First-principles data

## B1 magnesium monoxide, Mg vacancy complexed with N at the O position, charge -2, spin 1/2, about C4v symmetry, nucleus: Mg with 5 O at 2.07 to 2.11 Å and 1 N at 2.10 Å, 2.1 Å from the atom with the most spin
HSE06 results
remark: the isotropic part lacks core polarization
²⁵Mg Fermi contact term a_iso: -17.4 MHz
magnesium-25 anisotropic HFCC b defined by A∥ = a_iso + 2b: -2.82 MHz